DFT results

Compound; Case; Functional; Remark; Result
Nb solute at the (11-21)[1-100] symmetrical tilt grain boundary in hcp Ru; one solute atom per 0.84 nm²; r²SCAN; "not checked against measurements; the host has moments that may be an artifact"; solute energy at the most stable free-surface site on either side of the fracture, relative to substitutional solution in bulk Ru (negative = segregates) -0.73 eV
θ-Al2O3; interstitial molybdenum (Mo_{i}) diffusion, path: the lowest for long-range travel along one line, charge +2; HSE06; not checked against measurements; diffusion barrier 0.93 eV
Al2O3-on-Al0.25Ga0.75N heterostructure with (0001) substrate orientation; "Al atom (bonded to 3 N at 1.90 to 1.99 Å and 1 Ga at 2.72 Å; 1.8 Å from the defect's centre; 3.7 Å into the Al0.25Ga0.75N from the interface at the Ga face (0001) of Al0.25Ga0.75N) at an N vacancy (charge -1; 4.0 Å into the Al0.25Ga0.75N from the interface at the Ga face (0001) of Al0.25Ga0.75N) in a stack"; HSE06 ΔSCF; "atoms' shifts narrowly missed their lab check; one small model of the interface; the glass has partly ordered; the frozen core made Al's shifts 12% off in test molecules"; defect-induced shift in the Al 2p binding energy of the same atom -0.58 eV
reactant complex of the gas-phase ligand exchange Sc(acac)3 + AlH3 → ScH(acac)2 + AlH2(acac); "singlet; acac: acetylacetonate"; ωB97X-D3(BJ); -; "r(Sc–O) of the scissile bond 2.11 Å; MBO of the Sc–O bond that breaks in the reaction 0.69; r(Al–H) of the scissile bond 1.59 Å; MBO of the Al–H bond that breaks in the reaction 0.93; d(Sc–H) for the bond formed by the reaction 3.23 Å; Mayer bond order of the Sc–H bond formed in the reaction 0.03"